formula & system & theory & remark & result \\
\hline
bare TiN(100) & reaction Ru(EtCp)(NC4H4) → C11H12NRu* + H* (by C-H scission, on the surface's metal atoms; Ru(EtCp)(NC4H4) = (ethylcyclopentadienyl)(pyrrolyl)ruthenium) at a full inhibitor layer of bis(dimethylamino)dimethylsilane (bound by SiMe2(NMe2)2 → SiC4H12N* + C2H6N*; 1.1 per nm²), less one molecule per cell,, 1.78 nm² cell, gas at 10 Pa & transition-state theory on optB88-vdW//r2SCAN+rVV10 & not checked against measurements; with estimated vibrations & Arrhenius activation energy for reaction from the adsorbed state (250 °C) 1.84 eV; log10 of the rate constant from the adsorbed state in s⁻¹ at 250 °C -4.7; log10 of the reactive sticking coefficient at 250 °C 0.0 \\
amorphous HfO2 with 6.7 OH per nm² & reaction [C6H6O3P]* + HfCl4 → Cl* + [C6H6O3P]HfCl3* at a full inhibitor layer of phenylphosphonic acid (bound by PhPO3H2 + OH* → PC6H5O3* + H* + H2O; 3.3 per nm²), 1.19 nm² cell, gas at 10 Pa & transition-state theory on ωB97M-V//r2SCAN+rVV10 & not checked against measurements; from a constrained structure, not a true saddle; one patch of a glass that a learned potential made; the top may be a constrained point on the way into the layer; the top of the way in, as none of the reaction's own was located; with estimated vibrations & Arrhenius activation energy for reaction from the adsorbed state (250 °C) 0.84 eV; log10 of the rate constant from the adsorbed state in s⁻¹ at 250 °C 5.4; base-10 logarithm of the per-site forward rate in s⁻¹ at 250 °C, assuming no reverse reaction 3.8 \\
amorphous SiO₂ with 4.1×10¹⁴ OH/cm² & reaction O-H* + MoCl5 → O-MoCl4* + HCl at a full inhibitor layer of octylphosphonic acid (bound by OctPO3H2 + OH* → PC8H18O3* + H2O; 4.1 per nm²), less one molecule per cell,, surface cell area 1.45 nm², p = 10 Pa & transition-state theory on rev-vdW-DF2//r2SCAN+rVV10 & not checked against measurements; an unconfirmed saddle; one patch of a glass that a learned potential made; the reference layer relaxed to a lower form; the slab has a lower form; with estimated vibrations & Arrhenius activation energy for reaction from the adsorbed state (400 °C) 1.26 eV; log10 of the rate constant from the adsorbed state in s⁻¹ at 400 °C 2.3; log10(k_−1/s⁻¹) for the reverse step at 400 °C 2.1; log10 of the reactive sticking coefficient at 400 °C -9.7 \\
bare Ru(0001) surface & reaction C5H9O2* + H2 → tBuCOOH + H* at a full inhibitor layer of pivalic acid (bound by tBuCOOH → C5H9O2* + ½ H2; 3.8 per nm²), surface cell area 1.57 nm², p = 10 Pa & transition-state theory on r2SCAN+rVV10 & this method missed its lab check on layers' densities and losses; a bond of the adsorbed molecule is much longer than in the gas & Arrhenius activation energy for reaction from the adsorbed state (250 °C) 0.68 eV; log10 of the prefactor of the reaction from the adsorbed state in s⁻¹ at 250 °C 12.8; log10 of the rate constant from the adsorbed state in s⁻¹ at 250 °C 6.2 \\